{"formula": "TiO2 with an amorphous structure", "case": "one Ar atom, at one cell's bottleneck, in a ring of 5 Ti and 5 O atoms, centred 1.36 Å from the nearest atom of the undisturbed glass, closest contact Ar to O 2.40 Å", "xc": "r2SCAN on r2SCAN+rVV10 geometries", "remark": "not checked against measurements; a learned potential made the glass", "percolation barrier for permeation through the glass, measured from the free gas [eV]": 4.20, "activation energy for diffusion, from the most stable site to the top of the easiest path through the glass [eV]": 2.73}
{"formula": "SiH2I* → SiH2* + I* on the Si-terminated (10-11) surface of hexagonal MoSi2", "xc": "optB88-vdW//rev-vdW-DF2", "remark": "the same calculation in rev-vdW-DF2 missed its lab check; the surface itself rearranges", "reaction barrier measured from the adsorbed reactant [eV]": 0.06}
{"formula": "2×1 reconstruction of the clean Si(001) surface", "case": "reaction SiH3CH3(g) → SiH3* + CH3* (dissociative adsorption; the two halves go to the two atoms of one dimer) at whichever two nearby dimer atoms give the lowest path (bare Si and bare Si), 2.36 nm² cell", "xc": "rev-vdW-DF2//r2SCAN+rVV10", "remark": "not checked against measurements", "ΔE_ads before reaction (negative if bound) [eV]": -0.55, "E_rxn (product vs. separated reactants) [eV]": -2.13}
{"formula": "ceria (CeO2)", "sg": "Fm-3m", "case": "Ti on Ce's site, with the pure elements as reservoirs", "xc": "rev-vdW-DF2 with HSE06 band edges", "remark": "not checked against measurements", "defect formation enthalpy with the Fermi energy at midgap [eV]": 2.79, "equilibrium charge state for a mid-gap Fermi level [e]": 0.00}